Simulation summary

With PET-OMat-S+D3(BJ) (machine-learned potential), we obtain for Ca₆GeSi₃Sr₂ (space group Pm) a bulk modulus K of 37 GPa.

With PBEsol, we obtain for NbTa₃V (space group C2/m) a bulk modulus K of 198 GPa.

With MACE-MPA-0 (machine-learned potential), we obtain for Y2PbTe4 (space group C2/m) a bulk modulus K of 31 GPa.

Calculations on InNi₃ (space group I4/mmm) with PBEsol yield a bulk modulus K of 179 GPa.

With PBEsol, we obtain for C₂Ti₂W (space group R3m) a bulk modulus K of 253 GPa.

Calculations on Sc2Ag3 (space group I4/mmm) with r2SCAN yield a bulk modulus K of 93 GPa.

With MACE-MPA-0 (machine-learned potential), we obtain for AsAuCa (space group P-6m2) a bulk modulus K of 56 GPa.

Calculations on Ag₃Cu₂IrNi₆ (space group Immm) with PET-OMat-S (machine-learned potential) yield a bulk modulus K of 161 GPa.

Calculations on Cu₂GaRhSc₄ (space group R-3m) with PBEsol yield a bulk modulus K of 106 GPa.

Calculations on Ag₃In₂La (space group P6₃/mmc) with PBEsol yield a bulk modulus K of 79 GPa.

With PBEsol, we obtain for Al₂Se₆Zn₃ (space group R3) a bulk modulus K of 45 GPa.

Calculations on Co₄Ni₃Pd (space group C2/m) with PET-OMat-S (machine-learned potential) yield a bulk modulus K of 183 GPa.

With HSE06, we obtain for ZnCd3Hg2S6 (space group P1) a bulk modulus K of 61 GPa.

With SevenNet-l3i5 (machine-learned potential), we obtain for MnTi₄Zr (space group C2/m) (remark: doubtful: it relaxed to a cell whose proportions differ from the given one's by over 8%) a bulk modulus K of 119 GPa.

Calculations on Co₁₁Cu₃ (space group P-6m2) with PBEsol yield a bulk modulus K of 222 GPa.

Calculations on BaSrTe₂ (space group R3m) with PBEsol yield a bulk modulus K of 33 GPa.